Calculated properties

We ran rev-vdW-DF2 on HCO(ads) on Br-precovered Mo(110) with an Br areal density of 5.3 × 10^14 cm⁻² (supercell area of 1.12 nm²) (remark: the layer rearranges into a higher form than its reference, and a lower one may exist) and found that its shortest bond from adsorbate C to surface Mo is 2.17 Å, its shortest bond from adsorbate O to surface Mo is 2.11 Å, its C-H bond length within the adsorbate is 1.10 Å and its C-O bond length within the adsorbate is 1.41 Å.